According to MACE-MPA-0+D3(BJ) (machine-learned potential), SnSiGe2O8 in P-1, #2 (remark: doubtful: the cell and its end members may not have kept one structure) has a formation energy referenced to the P21/c phases of SnGeO4 and SiGeO4 of -15.39 meV/atom.